DFT results

Calculations on the C2H4⁺ + GaCl3 + 2e⁻ fragmentation channel of gas-phase GaCl3(C2H4) under electron impact with CCSD(T)//ωB97X-D3(BJ) (remark: not checked against measurements) yield a thermochemical threshold energy at 0 K of 10.90 eV.
With ωB97M-V//ωB97X-D3(BJ), we obtain for dissociative electron ionisation of an isolated CoClBr2 molecule giving neutral CoBr2, Cl⁺ and 2 outgoing electrons (remark: not checked against measurements) a thermochemical threshold energy at 0 K of 14.64 eV.
Calculations on the gas-phase dissociative ionization e⁻ + GaCl(NMe3) → Ga(NMe3)⁺ + Cl + 2 e⁻ with CCSD(T)//ωB97X-D3(BJ) (remark: not checked against measurements) yield a thermochemical threshold energy at 0 K of 9.50 eV.
Calculations on the dissociation of an isolated TaHCl4 molecule into TaCl4 and H⁻ upon capture of a free electron with B2GP-PLYP-D3(BJ)//ωB97X-D3(BJ) (remark: not checked against measurements) yield a thermochemical threshold energy at 0 K of 1.94 eV.
Calculations on the gas-phase dissociative electron attachment e⁻ + IrCp(C2H4) → IrCp⁻ + C2H4 with r2SCAN-D4//ωB97X-D3(BJ) (remark: not checked against measurements) yield a thermochemical threshold energy at 0 K of 1.79 eV.
With CCSD(T)//ωB97X-D3(BJ), we obtain for the gas-phase dissociative electron attachment e⁻ + SiF2Cl → SiFCl⁻ + F (remark: not checked against measurements) a thermochemical threshold energy at 0 K of 3.85 eV.
Calculations on the reaction WF3(NH2)(g) + e⁻ → WF3⁺(g) + NH2(g) + 2e⁻ with CCSD(T)//ωB97X-D3(BJ) (remark: not checked against measurements; a ground state's spin is unsure) yield a thermochemical threshold energy at 0 K of 12.32 eV.
Calculations on the gas-phase ion-pair formation e⁻ + RuCpEt → RuEt⁺ (rearranged) + Cp⁻ + e⁻ with r2SCAN-D4//ωB97X-D3(BJ) (remark: not checked against measurements) yield a thermochemical threshold energy at 0 K of 9.17 eV.
Calculations on the gas-phase ion-pair formation e⁻ + SiCl3(NMe2) → SiCl3⁻ + NMe2⁺ + e⁻ with ωB97M-V//ωB97X-D3(BJ) (remark: not checked against measurements; a ground state's spin is unsure; the ion is taken intact, though it has a lower isomer) yield a thermochemical threshold energy at 0 K of 10.01 eV.
Calculations on the gas-phase dissociative electron attachment e⁻ + AcOnBu → CH3CH2CH2CH2O⁻ + CH3CO (parent molecule: butyl acetate) with PBE0-D3(BJ)//ωB97X-D3(BJ) (remark: not checked against measurements) yield a thermochemical threshold energy at 0 K of 2.53 eV.
Calculations on gas-phase dissociative attachment (e + W(N2) → N2 + W⁻) with B2GP-PLYP-D3(BJ)//ωB97X-D3(BJ) (remark: not checked against measurements; includes a large, rough spin-orbit shift; a ground state's spin is unsure) yield a thermochemical threshold energy at 0 K of -0.28 eV.
Calculations on the gas-phase dissociative ionization e⁻ + Hf(MeCp)2Me(OMe) → Hf(MeCp)2Me⁺ + OCH3 + 2 e⁻ with PBE0-D3(BJ)//ωB97X-D3(BJ) (remark: not checked against measurements) yield a thermochemical threshold energy at 0 K of 9.83 eV.
With r2SCAN-D4//ωB97X-D3(BJ), we obtain for the gas-phase ion-pair formation e⁻ + MoCl4(PMe3)2 → MoCl3(PMe3)2⁺ + Cl⁻ + e⁻ (remark: not checked against measurements) a thermochemical threshold energy at 0 K of 5.61 eV.
With PBE0-D3(BJ)//ωB97X-D3(BJ), we obtain for the gas-phase ion-pair formation e⁻ + In(EtCp)Me → InMe⁺ + EtCp⁻ + e⁻ (remark: not checked against measurements) a thermochemical threshold energy at 0 K of 6.81 eV.
Calculations on the dissociation of an isolated ReBr5 molecule into ReBr4 and Br⁻ upon capture of a free electron with B2GP-PLYP-D3(BJ)//ωB97X-D3(BJ) (remark: not checked against measurements) yield a thermochemical threshold energy at 0 K of -0.93 eV.
With B2GP-PLYP-D3(BJ)//ωB97X-D3(BJ), we obtain for e + SiFCl2I → F + SiCl2I+ + 2e (dissociative ionization, gas phase) (remark: not checked against measurements) a thermochemical threshold energy at 0 K of 13.93 eV.
Calculations on the dissociative attachment of a free electron to IrO2F (gas phase, products IrO2⁻ and F) with ωB97M-V//ωB97X-D3(BJ) (remark: not checked against measurements) yield a thermochemical threshold energy at 0 K of 0.44 eV.
With CCSD(T)//ωB97X-D3(BJ), we obtain for the gas-phase dissociative electron attachment e⁻ + Cu(OEt) → Cu + OEt⁻ (remark: not checked against measurements) a thermochemical threshold energy at 0 K of 1.07 eV.
With CCSD(T)//ωB97X-D3(BJ), we obtain for the gas-phase dissociative electron attachment e⁻ + CFCl2Br → CCl2Br + F⁻ (remark: not checked against measurements) a thermochemical threshold energy at 0 K of 1.13 eV.
With ωB97M-V//ωB97X-D3(BJ), we obtain for the gas-phase dissociative ionization e⁻ + NEt2 → CH3CH2NCH2 + CH3⁺ + 2 e⁻ (parent molecule: diethylaminyl radical) (remark: not checked against measurements) a thermochemical threshold energy at 0 K of 10.77 eV.
Calculations on the gas-phase dipolar dissociation e⁻ + GeCl2(OH2) → GeCl2⁻ + H2O⁺ + e⁻ with PBE0-D3(BJ)//ωB97X-D3(BJ) (remark: not checked against measurements) yield a thermochemical threshold energy at 0 K of 11.47 eV.
Calculations on the gas-phase ion-pair formation e⁻ + 1-C6H12 → CH2CHCH2CH2⁺ (rearranged) + C2H5⁻ + e⁻ (parent molecule: 1-hexene) with B2GP-PLYP-D3(BJ)//ωB97X-D3(BJ) (remark: not checked against measurements) yield a thermochemical threshold energy at 0 K of 10.53 eV.
Calculations on the electron-impact fragmentation of RuF(NH2) gas into the cation Ru(NH2)⁺ and the atomic anion F⁻ with B2GP-PLYP-D3(BJ)//ωB97X-D3(BJ) (remark: not checked against measurements) yield a thermochemical threshold energy at 0 K of 8.89 eV.
With PBE0-D3(BJ)//ωB97X-D3(BJ), we obtain for the polar dissociation of an isolated Ni(PF3)3 molecule to Ni(PF3)2⁺ and PF3⁻ by electron impact (remark: not checked against measurements; the double hybrid and the other functionals disagree) a thermochemical threshold energy at 0 K of 9.01 eV.